First-principles data

| Compound | Space group | System | Theory | Remark | Result |
|---|---|---|---|---|---|
| N1 W1 | Pm-3m | Sb interstitial (Sb_i) | PBEsol on r²SCAN geometries | not checked against measurements; it pushes an atom of W off its site | solution energy (against bulk Sb) 5.13 eV |
| V | Im-3m | interstitial B, most stable site, B next to 6 V, B taken from B2H6 with release of H2 | RPBE on rescaled r²SCAN geometries | the same calculation in r2SCAN missed its lab check on heats of solution; run without spin, though r2SCAN would give the crystal moments | solution energy (without zero-point energy) 0.29 eV; solution energy (with zero-point energy from r2SCAN) -0.03 eV |
| Al1 Mo3 | Pm-3n | substitutional Si on the Al site (Si_Al) | DFT (r2SCAN) | not checked against measurements | solution energy (against bulk Si and bulk Al) -0.30 eV |
| Al2 Pt1 | Fm-3m | substitutional Ga on the Al site (Ga_Al) | RPBE on r²SCAN geometries | not checked against measurements | solution energy (against bulk Ga and bulk Al) 0.44 eV |
| Al1 Ir1 | Pm-3m | substitutional Ni on the Al site (Ni_Al) | DFT (r2SCAN) | not checked against measurements; the ideal crystal is unstable in this method; may not be converged with the cell's size | solution energy (against bulk Ni and bulk Al) 1.63 eV |
| Al1 Sc1 | Pm-3m | substitutional Co on the Sc site (Co_Sc) | optB86b-vdW on r²SCAN geometries | not checked against measurements; may not be converged with the cell's size | solution energy (against bulk Co and bulk Sc) 0.86 eV |
| an extra Ni atom in amorphous GeO2 | - | charge +3, Fermi level at mid-gap, mean over cells' lowest sites | DD-PBE0 on r²SCAN geometries | not checked against measurements; a learned potential made the glass; charge or spin leaves the guest in some cells; this method may prefer other sites | solution energy (against a free Ni atom) -1.39 eV |
| N1 Zr1 | Fm-3m | substitutional Mg on the Zr site (Mg_Zr) | PBEsol on r²SCAN geometries | not checked against measurements | solution energy (against bulk Mg and bulk Zr) 1.59 eV |
| Ni1 Si2 | Fm-3m | Sn interstitial (Sn_i) | optB86b-vdW on r²SCAN geometries | not checked against measurements; it pushes an atom of Si off its site | solution energy (against bulk Sn) 4.93 eV |
| an extra Pt atom in amorphous W39Si23N38 | - | relaxed from the largest voids, mean over sites | PBEsol on r²SCAN geometries | not checked against measurements; a learned potential made the glass | solution energy (against bulk Pt) -0.06 eV |
| Ir1 Si1 | Pnma | substitutional Li on the Si site (Li_Si) | DFT (r2SCAN) | not checked against measurements | solution energy (against bulk Li and bulk Si) 1.91 eV |
| Mo1 P1 | P-6m2 | substitutional Pd on the P site (Pd_P), rich limits set by the pure elements or spontaneous vacancies, ignoring other compounds | DFT (r2SCAN) | not checked against measurements | solution energy (Mo-rich, Pd from bulk Pd) 1.86 eV; solution energy (P-rich, Pd from bulk Pd) 3.28 eV |
| Al1 Ni1 | Pm-3m | substitutional La on the Al site (La_Al), rich limits set by the pure elements or spontaneous vacancies, ignoring other compounds | PBEsol on r²SCAN geometries | not checked against measurements | solution energy (Ni-rich, La from bulk La) 2.37 eV; solution energy (Al-rich, La from bulk La) 3.48 eV |
| Ni3 Si1 | Pm-3m | one P atom captured by the Si monovacancy, P next to 12 Ni, including the vacancy's formation, P taken from PH3 with release of H2, removed Si referred to the pure element | DFT (r2SCAN) | not checked against measurements | solution energy (without zero-point energy) 0.66 eV; solution energy (with zero-point energy) 0.46 eV |
| amorphous As2Se3 with one added Ru atom | - | charge -1, Fermi level at mid-gap, mean over cells' lowest sites | DD-PBE0 on r²SCAN geometries | not checked against measurements; a learned potential made the glass; the guest binds to a flaw of the glass in some cells | solution energy (against a free Ru atom) -6.19 eV |
| glassy GeSe | - | one N2 molecule, at one cell's lowest site, centred 2.8 Å from the nearest atom of the undisturbed glass, closest contact N to Se 2.94 Å | PBE0-D3(BJ) on r²SCAN+rVV10 geometries | not checked against measurements; a learned potential made the glass | solution energy (from the free gas, negative if bound) 0.24 eV |